Calculated properties

CuRe2Co3Si3 (space group Amm2, no. 38) by r²SCAN -> average distance from Cu to its 15 nearest neighbors 2.753 Å